Calculated properties

WBC (P2/c), 2 + 2 superlattice | PET-OMAD-S (machine-learned potential) | VRH shear modulus G 239.9 GPa | E_VRH 588.2 GPa | Poisson's ratio from the Hill-averaged bulk and shear moduli 0.226 | longitudinal wave velocity of the polycrystalline aggregate 7.249 km s⁻¹ | isotropic aggregate VS 4.313 km s⁻¹ | elastic Debye temperature θD 686.8 K
MgSnSb2 (I-42d) | SevenNet-0 (machine-learned potential) | VRH shear modulus G 9.44 GPa | E_VRH 26.28 GPa | elastic modulus C11 50.10 GPa | elastic modulus C12 36.15 GPa | elastic modulus C13 35.60 GPa | elastic modulus C33 50.42 GPa
La2FeIrPd2Sb4 (#11), 2:2 superlattice | MACE-MPA-0 (machine-learned potential) | VRH shear modulus G 20.38 GPa | E_VRH 57.16 GPa | Poisson's ratio from the Hill-averaged bulk and shear moduli 0.403 | longitudinal wave velocity of the polycrystalline aggregate 3.681 km s⁻¹ | isotropic aggregate VS 1.487 km s⁻¹ | elastic Debye temperature θD 178.7 K
Pt2Pd2Fe3Co3 (#25), 1:1 superlattice | MACE-MPA-0 (machine-learned potential) | VRH shear modulus G 52.09 GPa | E_VRH 142.1 GPa | Poisson's ratio from the Hill-averaged bulk and shear moduli 0.364 | longitudinal wave velocity of the polycrystalline aggregate 4.556 km s⁻¹ | isotropic aggregate VS 2.107 km s⁻¹ | elastic Debye temperature θD 297.4 K
ScNbN2 (#160) | PET-MAD-S 1.6 (machine-learned potential) | VRH shear modulus G 181.7 GPa | E_VRH 436.5 GPa | elastic modulus C11 490.3 GPa | elastic modulus C12 117.1 GPa | elastic modulus C13 106.5 GPa | elastic modulus C33 551.8 GPa
ordered PdAl0.5Ga0.5 (#123), 3:3 superlattice | PET-OMat-S (machine-learned potential) | VRH shear modulus G 36.80 GPa | E_VRH 101.3 GPa | Poisson's ratio from the Hill-averaged bulk and shear moduli 0.376 | longitudinal wave velocity of the polycrystalline aggregate 4.627 km s⁻¹ | isotropic aggregate VS 2.062 km s⁻¹ | elastic Debye temperature θD 281.8 K
ordered Sr1.5Ca1.5Zn (#51), 2:2 superlattice | SevenNet-l3i5 (machine-learned potential) | VRH shear modulus G 10.93 GPa | E_VRH 26.10 GPa | Poisson's ratio from the Hill-averaged bulk and shear moduli 0.194 | longitudinal wave velocity of the polycrystalline aggregate 3.238 km s⁻¹ | isotropic aggregate VS 1.995 km s⁻¹ | elastic Debye temperature θD 193.5 K
MoNi3Cu2Pd2 (#6), 2:2 superlattice | PET-OMat-S (machine-learned potential) | VRH shear modulus G 60.41 GPa | E_VRH 163.1 GPa | Poisson's ratio from the Hill-averaged bulk and shear moduli 0.349 | longitudinal wave velocity of the polycrystalline aggregate 5.135 km s⁻¹ | isotropic aggregate VS 2.470 km s⁻¹ | elastic Debye temperature θD 353.1 K
MnZnMo2O8 (#2), 2:2 superlattice | SevenNet-0 (machine-learned potential) | VRH shear modulus G 27.39 GPa | E_VRH 75.87 GPa | Poisson's ratio from the Hill-averaged bulk and shear moduli 0.385 | longitudinal wave velocity of the polycrystalline aggregate 5.317 km s⁻¹ | isotropic aggregate VS 2.297 km s⁻¹ | elastic Debye temperature θD 340.0 K
LaSc3P4 (#65) | MACE-MPA-0 (machine-learned potential) | VRH shear modulus G 58.86 GPa | E_VRH 144.7 GPa | maximum zone-centre vibrational frequency of the computational cell 333.8 cm⁻¹ | Poisson's ratio from the Hill-averaged bulk and shear moduli 0.229 | longitudinal wave velocity of the polycrystalline aggregate 6.508 km s⁻¹ | isotropic aggregate VS 3.860 km s⁻¹
FeCoGaGe (#129), 1:1 superlattice | MACE-MPA-0 (machine-learned potential) | VRH shear modulus G 62.63 GPa | E_VRH 167.5 GPa | Poisson's ratio from the Hill-averaged bulk and shear moduli 0.338 | longitudinal wave velocity of the polycrystalline aggregate 5.346 km s⁻¹ | isotropic aggregate VS 2.647 km s⁻¹ | elastic Debye temperature θD 387.0 K
BaGaBi (P3m1) | SevenNet-0+D3(BJ) (machine-learned potential) (remark: doubtful: it relaxed to a cell whose proportions differ from the given one's by over 8%) | VRH shear modulus G 8.91 GPa | E_VRH 24.46 GPa | elastic modulus C11 43.14 GPa | elastic modulus C12 26.93 GPa | elastic modulus C13 26.40 GPa | elastic modulus C33 43.66 GPa
TiCoB3 (Cmcm) | PET-OMat-S (machine-learned potential) | VRH shear modulus G 202.2 GPa | E_VRH 482.7 GPa | Poisson's ratio from the Hill-averaged bulk and shear moduli 0.194 | longitudinal wave velocity of the polycrystalline aggregate 9.749 km s⁻¹ | isotropic aggregate VS 6.008 km s⁻¹ | elastic Debye temperature θD 976.4 K
HfNbCS (#187) | PET-OMAD-S (machine-learned potential) | VRH shear modulus G 112.2 GPa | E_VRH 278.9 GPa | elastic modulus C11 303.0 GPa | elastic modulus C12 102.7 GPa | elastic modulus C13 128.5 GPa | elastic modulus C33 308.5 GPa
MnCo2 (#69) | PET-OMat-S (machine-learned potential) | VRH shear modulus G 53.01 GPa | E_VRH 139.0 GPa | maximum zone-centre vibrational frequency of the computational cell 265.7 cm⁻¹ | Poisson's ratio from the Hill-averaged bulk and shear moduli 0.311 | longitudinal wave velocity of the polycrystalline aggregate 4.775 km s⁻¹ | isotropic aggregate VS 2.499 km s⁻¹
CaCe3Se2S2 (Pmm2), 2 + 2 superlattice | PET-OMat-S (machine-learned potential) | VRH shear modulus G 36.92 GPa | E_VRH 91.58 GPa | Poisson's ratio from the Hill-averaged bulk and shear moduli 0.240 | longitudinal wave velocity of the polycrystalline aggregate 4.353 km s⁻¹ | isotropic aggregate VS 2.545 km s⁻¹ | elastic Debye temperature θD 287.9 K
GdLuO3 (#156), 1:1 superlattice | r2SCAN | VRH shear modulus G 46.48 GPa | E_VRH 126.6 GPa | maximum zone-centre vibrational frequency of the computational cell 507.9 cm⁻¹ | largest local spin magnetic moment μ_spin 6.748 μB | Poisson's ratio from the Hill-averaged bulk and shear moduli 0.362 | longitudinal wave velocity of the polycrystalline aggregate 4.791 km s⁻¹
CoPdB2 (#26), 1:1 superlattice | PET-OMat-S (machine-learned potential) | VRH shear modulus G 78.84 GPa | E_VRH 211.8 GPa | maximum zone-centre vibrational frequency of the computational cell 756.5 cm⁻¹ | Poisson's ratio from the Hill-averaged bulk and shear moduli 0.344 | longitudinal wave velocity of the polycrystalline aggregate 6.271 km s⁻¹ | isotropic aggregate VS 3.061 km s⁻¹
ordered Mo1.5W1.5Ge (#148), 2:2 superlattice | PET-MAD-S 1.6 (machine-learned potential) | VRH shear modulus G 123.6 GPa | E_VRH 311.8 GPa | Poisson's ratio from the Hill-averaged bulk and shear moduli 0.262 | longitudinal wave velocity of the polycrystalline aggregate 5.329 km s⁻¹ | isotropic aggregate VS 3.027 km s⁻¹ | elastic Debye temperature θD 404.8 K
La4Pd4CuAg (#51), 2:2 superlattice | PET-OMat-S (machine-learned potential) | VRH shear modulus G 11.05 GPa | E_VRH 31.18 GPa | Poisson's ratio from the Hill-averaged bulk and shear moduli 0.412 | longitudinal wave velocity of the polycrystalline aggregate 3.055 km s⁻¹ | isotropic aggregate VS 1.184 km s⁻¹ | elastic Debye temperature θD 138.0 K
Y2CuAgO4 (#164), 2:2 superlattice | MACE-MPA-0 (machine-learned potential) | VRH shear modulus G 31.78 GPa | E_VRH 86.59 GPa | Poisson's ratio from the Hill-averaged bulk and shear moduli 0.363 | longitudinal wave velocity of the polycrystalline aggregate 5.333 km s⁻¹ | isotropic aggregate VS 2.476 km s⁻¹ | elastic Debye temperature θD 325.8 K
Zn2VS4 (#82) | SevenNet-l3i5 (machine-learned potential) | VRH shear modulus G 20.26 GPa | E_VRH 51.65 GPa | elastic modulus C11 55.39 GPa | elastic modulus C12 30.88 GPa | elastic modulus C13 29.18 GPa | elastic modulus C33 54.87 GPa
Zr4TaWAu2 (#51), 2:2 superlattice | SevenNet-l3i5 (machine-learned potential) | VRH shear modulus G 22.18 GPa | E_VRH 62.97 GPa | Poisson's ratio from the Hill-averaged bulk and shear moduli 0.419 | longitudinal wave velocity of the polycrystalline aggregate 3.727 km s⁻¹ | isotropic aggregate VS 1.390 km s⁻¹ | elastic Debye temperature θD 172.1 K
Os2MnCoSn8 (#90), 2:2 superlattice | SevenNet-0 (machine-learned potential) | VRH shear modulus G 15.21 GPa | E_VRH 42.85 GPa | Poisson's ratio from the Hill-averaged bulk and shear moduli 0.408 | longitudinal wave velocity of the polycrystalline aggregate 3.148 km s⁻¹ | isotropic aggregate VS 1.239 km s⁻¹ | elastic Debye temperature θD 153.6 K